First-principles data

We ran r²SCAN on Ga3GeO6 in Ia-3 and found that its formation energy is -1.7 eV per atom.
We ran r2SCAN+D4 on VGaSi (vanadium gallium silicide) in Cmcm and found that its volume is 13 Å³ per atom.
When YZr2N3 (yttrium zirconium nitride) in P4/mmm is calculated with r²SCAN, the net magnetic moment is 0.0 μB per atom.
We ran r²SCAN on Cs3CuSnTe4 in P212121 and found that its volume is 42 Å³ per atom.
When La6Ni6P17 (lanthanum nickel phosphide) in I-43m is calculated with r²SCAN, the shear modulus is 64 GPa and the Young's modulus is 160 GPa.
We ran r2SCAN+rVV10 on ZnIr2Se4 (zinc iridium selenide) in Fd-3m and found that its net magnetic moment is 0.0 μB per atom.
When K2CuAl3Te6 (potassium copper aluminum telluride) in C2/c (temperature: 300) is calculated with Boltzmann equation in PET-MAD, on a structure that the potential relaxed and DFT didn't, the share of the lattice thermal conductivity that is tunnelling between modes at 300 K by the Boltzmann equation in a learned potential is 46.70 %, the share of the heat-carrying phonons' scattering that is by four-phonon collisions at 300 K by the Boltzmann equation in a learned potential is 16.5 %, the free path beyond which half of the heat is carried at 300 K by the Boltzmann equation in a learned potential is 2.4 nm, the lattice thermal conductivity along a at 300 K by the Boltzmann equation in a learned potential is 0.49 W/(m K), the lattice thermal conductivity along b at 300 K by the Boltzmann equation in a learned potential is 0.43 W/(m K) and the lattice thermal conductivity along c at 300 K by the Boltzmann equation in a learned potential is 0.25 W/(m K).
When ordered In0.5Al0.5P in P-4m2 (temperature: 300) is calculated with r2SCAN+rVV10, the lattice thermal conductivity in its best direction at 300 K by the Boltzmann equation in r2SCAN is 41.87 W/(m K), the mean lattice thermal conductivity with one isotope of each element at 300 K by the Boltzmann equation in r2SCAN is 37.66 W/(m K), the share of the heat-carrying phonons' scattering that is by four-phonon collisions at 300 K by the Boltzmann equation in r2SCAN is 8.4 %, the free path beyond which half of the heat is carried at 300 K by the Boltzmann equation in r2SCAN is 285.2 nm, the lattice thermal conductivity along a at 300 K by the Boltzmann equation in r2SCAN is 41.87 W/(m K) and the lattice thermal conductivity along b at 300 K by the Boltzmann equation in r2SCAN is 41.87 W/(m K).
When a (101) slab of Sc-Rh-Ir compound Sc4Rh3Ir in P4/mmm is calculated with r²SCAN, the work function is 3.6 eV.
We ran r²SCAN on actinium nitride (AcN) in Fm-3m and found that its shear modulus is 63 GPa and its Young's modulus is 159 GPa.
When TiN2O2F6 in P-3m1 is calculated with r2SCAN+rVV10, the volume is 13 Å³ per atom.
We ran r²SCAN on Rh2Te (rhodium telluride) in I4/mmm and found that its volume is 18 Å³ per atom.
We ran Meep, on r2SCAN+D4 on Si2Te in Cmcm and found that its wire-grid extinction ratio at 365 nm is 25.4 dB and its wire-grid transmittance at 365 nm is 61 %.
When WO2 in P212121 is calculated with r2SCAN+U, the density is 10.96 g/cm³. When WO2 (monoclinic, P21/c) is measured, the density is 10.8 g/cm³ (298 K).
When TaMoO4 (tantalum molybdenum oxide) in I41md is calculated with r2SCAN+U, the shear modulus is 86 GPa and the Young's modulus is 230 GPa.
We ran r2SCAN, static, by perturbation theory on magnesium telluromolybdate (MgMoTeO6) in P21212 and found that its largest static d for like polarisations is 5.52 pm/V and its powder-averaged static d is 4.04 pm/V.
When the Ra-Au compound RaAu in Cmcm is calculated with anisotropic Eliashberg theory in r2SCAN, the superconducting temperature by anisotropic Eliashberg theory in r2SCAN is 0.0 K.
When Nb3TeIBr3Cl3 in Cm is calculated with GLLB-SC, the computed excess of the least direct gap over the band gap in GLLB-SC is 0.00 eV.
When Sc11Nb3O24 in P1 is calculated with r²SCAN, the computed band gap is 3.7 eV.
We ran r²SCAN on CuNi8F24 (copper nickel fluoride) in P1 and found that its formation energy is -2.0 eV per atom.
We ran Boltzmann equation in r2SCAN on YScTe3Se in P-1 (temperature: 300) and found that its mean lattice thermal conductivity at 300 K by the Boltzmann equation in r2SCAN is 0.95 W/(m K), its lattice thermal conductivity in its worst direction at 300 K by the Boltzmann equation in r2SCAN is 0.71 W/(m K), its ratio of the best direction's lattice thermal conductivity to the worst's at 300 K by the Boltzmann equation in r2SCAN is 1.57, its mean width of the phonons, as a share of their frequency, at 300 K by the Boltzmann equation in r2SCAN is 3.78 % and its share of the lattice thermal conductivity that is tunnelling between modes at 300 K by the Boltzmann equation in r2SCAN is 17.54 %.
We ran r²SCAN on the W-Ir-In-Ga compound W2Ir2InGa in P-4m2 and found that its net magnetic moment is 0.0 μB per atom.
When the Zn-Ga-Al compound Zn3GaAl4 in R3m is calculated with r²SCAN, the net magnetic moment is 0.0 μB per atom.
We ran r2SCAN+rVV10 on K(BF4)Xe2 in I-4 (no spin) and found that its computed least direct gap is 6.68 eV.
We ran GGA-PBEsol on RbGaSi7Te12 in P1 and found that its volume is 44 Å³ per atom.
We ran r²SCAN on YTaIr2Sb2 (yttrium tantalum iridium antimonide) in Pmn21 and found that its shear modulus is 68 GPa and its Young's modulus is 176 GPa.
When LiAl2TaO6 in R3 (temperature: 300, grain: 20) is calculated with Boltzmann equation in PET-MAD, on a structure that the potential relaxed and DFT didn't, the mean lattice thermal conductivity at 300 K by the Boltzmann equation in a learned potential is 6.77 W/(m K), the lattice thermal conductivity in its best direction at 300 K by the Boltzmann equation in a learned potential is 6.95 W/(m K), the lattice thermal conductivity in its worst direction at 300 K by the Boltzmann equation in a learned potential is 6.40 W/(m K), the ratio of the best direction's lattice thermal conductivity to the worst's at 300 K by the Boltzmann equation in a learned potential is 1.09, the mean lattice thermal conductivity with one isotope of each element at 300 K by the Boltzmann equation in a learned potential is 6.80 W/(m K) and the mean width of the phonons, as a share of their frequency, at 300 K by the Boltzmann equation in a learned potential is 1.78 %.
We ran HSE06 with spin-orbit coupling on silver cyanate (AgOCN) in P21/m and found that its valley splitting of the valence edge in HSE06 is 0.000 meV, its share of Rashba's pattern in the conduction edge's spins in HSE06 is 0.00 % and its share of Rashba's pattern in the valence edge's spins in HSE06 is 0.00 %.
We ran AMSET without the carriers' screening of phonons (r2SCAN's bands fitted to HSE06's, with spin-orbit coupling) on InGaTe5 (indium gallium telluride) in I-4 (temperature: 600, bands: hse06, carriers: electrons, doping: 19) and found that its Seebeck coefficient with 10¹⁹ electrons per cm³ at 600 K by AMSET is -387 μV/K, its peak power factor with electrons at 600 K by AMSET is 28.4 μW/(cm K²), its peak power factor with electrons at 600 K by AMSET along the best axis is 35.4 μW/(cm K²), its ratio of the best axis's peak power factor with electrons at 600 K by AMSET to the worst axis's at that doping is 1.5 and its peak figure of merit with electrons at 600 K for an assumed lattice is 1.00.
We ran r2SCAN+rVV10 on the Hf-Nb compound HfNb5 in P-3m1 and found that its formation energy is 0.0 eV per atom.
We ran r²SCAN on WO3 in R3m and found that its net magnetic moment is 0.0 μB per atom.
We ran r²SCAN on Na4Li3Mo3O12Cl in P-43n and found that its volume is 18 Å³ per atom.